a vacancy of W beside an adatom of H in free-standing monolayer 2H-WSe2 by r2SCAN+rVV10 => most stable charge with Fermi level in mid gap 0.00 e
iron atom replacing molybdenum next to a missing sulfur atom in a free-standing 2H-MoS2 monolayer by r2SCAN+rVV10 => most stable charge with Fermi level in mid gap 0.00 e
vanadium on W's site beside a vacancy of S in free-standing monolayer 2H-WS2 by r2SCAN+rVV10 => most stable charge with Fermi level in mid gap -1 e